Simulation summary

According to HISS, Co2Fe2Ni3 (space group Cm) has a magnetic moment of 1.77 μB/atom.
According to HSE12, Ca2RuBiO6 (space group C2/m) has a magnetic moment of 0.30 μB/atom.
According to rev-vdW-DF2, VRe3Te8 (space group #166) (in the unit cell of VMn3Te8) has a magnetic moment of 0.21 μB/atom.
According to HSE06 hybrid DFT, Zn2SbFe3O8 (space group #166) has a magnetic moment of 0.93 μB/atom.
At the r2SCAN meta-GGA level, Mn2Fe5Co (space group #99) shows a magnetic moment of 2.68 μB/atom.
According to r2SCAN meta-GGA, La3Co2O7 (space group #63) has a magnetic moment of 0.00 μB/atom.
According to MN15-L, ZrTa2Fe3 (space group P4/mmm) (+1.2% biaxial strain in the (001) plane) has a magnetic moment of 0.53 μB/atom.
According to WC, Y2Ir2Co (space group #71) (under an applied pressure of 15 GPa) has a magnetic moment of 0.17 μB/atom.